Calculated properties

Within r²SCAN, In3ScF6 (Fmmm) is found to have a scandium electric field gradient (V_zz) of -0.96 ×10²¹ V/m², a η_Q(Sc) of 0.83, a size of the Sc NMR quadrupolar coupling C_Q of 5.12 MHz and a maximum scandium nuclear quadrupole resonance (NQR) frequency of 1.02 MHz.